Simulation summary

According to HSE06+D3(BJ), NiTe (R-3m) (+1% uniaxial strain along [1-100]) has a wavenumber of the lowest-lying optical phonon at the Brillouin zone centre (negative if imaginary) of 91.23 cm^-1.
According to PET-MAD-S 1.6 (machine-learned potential), MoIr3 (P63/mmc) has a wavenumber of the lowest-lying optical phonon at the Brillouin zone centre (negative if imaginary) of 91.43 cm^-1.
At the DFT (r2SCAN) level, ordered Hg₀.₂₅Mg₀.₇₅Se₀.₂₅Te₀.₇₅ (P3m1) shows a wavenumber of the lowest-lying optical phonon at the Brillouin zone centre (negative if imaginary) of 22.16 cm^-1.
According to PET-MAD-S 1.6 (machine-learned potential), Ga₃Al₂P₂N₃ (R3m) has a wavenumber of the lowest-lying optical phonon at the Brillouin zone centre (negative if imaginary) of 67.82 cm^-1.
At the DFT (r2SCAN) level, the titanium carbide Ti₃C (Immm) shows a wavenumber of the lowest-lying optical phonon at the Brillouin zone centre (negative if imaginary) of 180.5 cm^-1.
According to DFT-PBEsol, the manganese beryllium zinc oxide MnBeZn₂O₄ (I4̄2m) ([110] axis strained uniaxially by -1.6%) has a wavenumber of the lowest-lying optical phonon at the Brillouin zone centre (negative if imaginary) of 130.5 cm^-1.
According to HISS, Ta₂PtTi₃ intermetallic (R3̄m) has a wavenumber of the lowest-lying optical phonon at the Brillouin zone centre (negative if imaginary) of 59.30 cm^-1.
At the PET-OMat-S (machine-learned potential) level, Ti2PtN (R-3m) (on the lattice of Ti2RhN) shows a wavenumber of the lowest-lying optical phonon at the Brillouin zone centre (negative if imaginary) of 99.79 cm^-1.
According to DFT-PBEsol, Ir₃PtSn₈ intermetallic (Pm3̄m) has a wavenumber of the lowest-lying optical phonon at the Brillouin zone centre (negative if imaginary) of 81.56 cm^-1.
At the hybrid DFT (HSE06) level, Sc₄Al₃ intermetallic (P6/mmm) shows a wavenumber of the lowest-lying optical phonon at the Brillouin zone centre (negative if imaginary) of 138.9 cm^-1.
According to DFT (r2SCAN), the rubidium rhodium hydride Rb₃RhH₆ (Fm3̄m) has a wavenumber of the lowest-lying optical phonon at the Brillouin zone centre (negative if imaginary) of 78.13 cm^-1, a mean clamped-ion dielectric constant of 3.214, a n∞ (orientational average) of 1.793 and an extraordinary minus ordinary refractive index of 0.000.
At the vdW-DF-cx level, ordered Mg₀.₂₅Zn₀.₇₅Se₀.₅Te₀.₅ (P3m1) shows a wavenumber of the lowest-lying optical phonon at the Brillouin zone centre (negative if imaginary) of 31.33 cm^-1.
According to DFT (r2SCAN), Li3Ga (Fm-3m) (-2.4% biaxial strain in the (110) plane) has a wavenumber of the lowest-lying optical phonon at the Brillouin zone centre (negative if imaginary) of 206.6 cm^-1.
At the DFT (r2SCAN) level, copper germanium telluride (Imm2) ([001] axis strained uniaxially by -2.25%) shows a wavenumber of the lowest-lying optical phonon at the Brillouin zone centre (negative if imaginary) of 48.43 cm^-1.
According to MACE-MPA-0 (machine-learned potential), TiNb₂CN₂ (I4/mmm) has a wavenumber of the lowest-lying optical phonon at the Brillouin zone centre (negative if imaginary) of 77.18 cm^-1.
According to DFT (r2SCAN), A15 V3Ir (Pm-3n) (+3.6% biaxial strain in the (111) plane, other dimensions held) has a wavenumber of the lowest-lying optical phonon at the Brillouin zone centre (negative if imaginary) of 124.8 cm^-1.
At the PET-OMAD-S (machine-learned potential) level, MgTiGa2 (P4/mmm) (-0.8% uniaxial strain along [001]) shows a wavenumber of the lowest-lying optical phonon at the Brillouin zone centre (negative if imaginary) of 140.5 cm^-1.
According to MACE-MPA-0+D3(BJ) (machine-learned potential), ScAs₃Se₄Te₂ (Cm) has a wavenumber of the lowest-lying optical phonon at the Brillouin zone centre (negative if imaginary) of 49.78 cm^-1.
At the rVV10 level, 3R-molybdenum(IV) selenide ([11̄00] axis strained uniaxially by +1%) shows a wavenumber of the lowest-lying optical phonon at the Brillouin zone centre (negative if imaginary) of 157.0 cm^-1.
At the DFT-PBEsol level, Nb₃Ag₂ intermetallic (I4/mmm) shows a wavenumber of the lowest-lying optical phonon at the Brillouin zone centre (negative if imaginary) of 110.7 cm^-1, a phonon contribution to the basal-plane electrical resistivity at 300 K of 20.30 μΩ cm, a phonon-induced electrical resistivity in the c direction at 300 K of 25.33 μΩ cm, an electron-phonon mass enhancement parameter λ of 0.483 and a conduction-electron mean free path at 300 K of 5.854 nm.
At the DFT (LDA) level, alpha-quartz SiO2 (P3221) (+6.75% shear strain between [1-100] and [0001]) shows a wavenumber of the lowest-lying optical phonon at the Brillouin zone centre (negative if imaginary) of 127.8 cm^-1.
According to HSE06+D3(BJ), the platinum nickel selenide PtNiSe₄ (P2/m) (constrained to the PtNiS₄ lattice) has a wavenumber of the lowest-lying optical phonon at the Brillouin zone centre (negative if imaginary) of 88.16 cm^-1.
At the DFT (r2SCAN) level, In3AlAs2Sb2 (Cmm2) (+1% uniaxial strain along [010]) shows a wavenumber of the lowest-lying optical phonon at the Brillouin zone centre (negative if imaginary) of 46.19 cm^-1.
At the DFT (r2SCAN) level, the barium calcium gold phosphide BaCaAuP (F4̄3m) shows a wavenumber of the lowest-lying optical phonon at the Brillouin zone centre (negative if imaginary) of 72.25 cm^-1, an average κL at 300 K of 0.760 W/(m K) and a κl,avg (300 K, no isotope scattering) of 0.761 W/(m K).
According to DFT-PBEsol, ordered LaPtSb₀.₂₅P₀.₇₅ (Imm2) has a wavenumber of the lowest-lying optical phonon at the Brillouin zone centre (negative if imaginary) of -39.50 cm^-1.
At the DFT-PBEsol level, ordered Hg₀.₂Zn₀.₈Se₀.₂Te₀.₈ (R3m) shows a wavenumber of the lowest-lying optical phonon at the Brillouin zone centre (negative if imaginary) of 20.16 cm^-1 and a κL (⊥ c, 300 K) of 2.575 W/(m K).
At the SevenNet-0 (machine-learned potential) level, Sn₂Ge₄SiC (Fmm2) (+2.4% [001] uniaxial strain, lateral dimensions fixed) (remark: doubtful: it relaxed to a cell whose proportions differ from the given one's by over 8%) shows a wavenumber of the lowest-lying optical phonon at the Brillouin zone centre (negative if imaginary) of 58.67 cm^-1.
According to BLYP, RuPdP (F-43m) has a wavenumber of the lowest-lying optical phonon at the Brillouin zone centre (negative if imaginary) of 203.4 cm^-1.
According to PET-OMat-S (machine-learned potential), NbW₃CN₃ (P3m1) has a wavenumber of the lowest-lying optical phonon at the Brillouin zone centre (negative if imaginary) of 70.48 cm^-1.
At the PET-OMAD-S+D3(BJ) (machine-learned potential) level, Y2Sc2AlN5 (R3m) shows a wavenumber of the lowest-lying optical phonon at the Brillouin zone centre (negative if imaginary) of 108.0 cm^-1.
At the DFT-PBEsol level, zinc-blende ZnS ([110] axis strained uniaxially by +2%) shows a wavenumber of the lowest-lying optical phonon at the Brillouin zone centre (negative if imaginary) of 274.1 cm^-1, an average κL at 300 K of 38.19 W/(m K) and a κl,avg (300 K, no isotope scattering) of 43.44 W/(m K). In experiments on ZnS (cubic, F-43m), the thermal conductivity is 27 W/(m K) (single crystal, undoped).
At the rVV10 level, ordered Mo₀.₅W₀.₅Se₁.₇₅S₀.₂₅ (Cm) ([001] axis strained uniaxially by -1.5%) shows a wavenumber of the lowest-lying optical phonon at the Brillouin zone centre (negative if imaginary) of 22.77 cm^-1.